| Compound | Symmetry | Case | Method | Remark | Energy of formation [eV per atom] | measured |
|---|---|---|---|---|---|---|
| Fe-Co-Ni compound Fe2Co3Ni3 | P4mm | - | PBEsol | - | 0.0 | - |
| zirconium tin selenide (ZrSn3Se8) | P-3m1 | - | LDA | doubtful: it includes the strain energy of another functional's geometry | -0.5 | - |
| Nb3Ta3C2N4 | Pm | - | PET-OMat-S (machine-learned potential) | - | -0.8 | - |
| Ge3Sb6SeS2Te9 | - | sheet | LDA | doubtful: it includes the strain energy of another functional's geometry | -0.1 | - |
| NiAs-type vanadium phosphide | - | - | PET-OMat-S (machine-learned potential) | - | -0.8 | formation enthalpy = -255.2 kJ/mol (298 K, relative to red phosphorus) |
| vanadium molybdenum rhenium sulfide (V2MoReS8) | - | sheet | rev-vdW-DF2 | - | -0.9 | - |
| Ge3Si7C2 | Cm | - | PET-OMat-S (machine-learned potential) | - | 0.2 | - |
| Pt-Ni-Ga compound PtNiGa2 | P4/mmm | - | PBE | doubtful: it includes the strain energy of another functional's geometry | -0.4 | - |
| Ag2In2Te3Se | Fmm2 | - | MACE-MPA-0 (machine-learned potential) | - | -0.3 | - |
| LuZrPt4 | C2/m | - | PBE | - | -0.9 | - |
| SnGeO4 | Cmmm | - | r2SCAN | doubtful: it includes the strain energy of another functional's geometry | -1.8 | - |
| niobium molybdenum selenide (NbMo3Se8) | Pmm2 | - | r2SCAN | doubtful: it includes the strain energy of another functional's geometry | -0.8 | - |
| palladium niobium sulfide (PdNb2S6) | - | sheet | PBEsol | - | -0.9 | - |
| tetragonal strontium carbide | - | - | r2SCAN | - | -0.2 | formation enthalpy = -18 kcal/mol (298 K) |
| L10 NiCo | - | - | PBEsol | - | 0.0 | - |
| zirconium titanium tin sulfide (ZrTi2SnS8) | P2 | sheet, 1-layer | LDA | doubtful: it includes the strain energy of another functional's geometry | -1.2 | - |